Simulation summary

Cl7 Cu2 K1 Rb2 (I4/mmm, tetragonal) was studied in r2SCAN+U+rVV10, where its density of states at the Fermi energy equals 0.15 per eV per atom.

Within r2SCAN, Ir2 Nb1 Pt1 (P4/mmm, tetragonal) is found to have a density of states at the Fermi energy of 0.58 per eV per atom.

Within r2SCAN, Au2 Cu3 Sc4 (C2/m, monoclinic) is found to have a density of states at the Fermi energy of 0.58 per eV per atom.

Ni2 Y1 Zn10 (Cmcm, orthorhombic) was studied in r2SCAN, where its density of states at the Fermi energy equals 0.39 per eV per atom.